CoSi (No. 198), random distribution of B on the Si sublattice, defect concentration 24% on the Si sublattice, 12.0 per 100 sites overall, FM starting configuration; DFT-PBEsol; typical nearest-neighbour B–B separation 2.66 Å; typical distance d(B–Si) to the closest Si atom 2.57 Å; typical distance d(B–Co) to the closest Co atom 2.11 Å; typical nearest-neighbour Si–Si separation 2.63 Å; typical distance d(Si–Co) to the closest Co atom 2.24 Å; typical nearest-neighbour Co–Co separation 2.56 Å
CuAl2 (I4/mcm), randomly placed interstitial B atoms, 2.9 per 100 lattice sites; DFT-PBEsol (remark: the interstitials may not be on their most stable site); typical nearest-neighbour B–B separation 4.36 Å; typical distance d(B–Cu) to the closest Cu atom 2.31 Å; typical distance d(B–Al) to the closest Al atom 2.08 Å; typical nearest-neighbour Cu–Cu separation 2.42 Å; typical distance d(Cu–Al) to the closest Al atom 2.52 Å; typical nearest-neighbour Al–Al separation 2.71 Å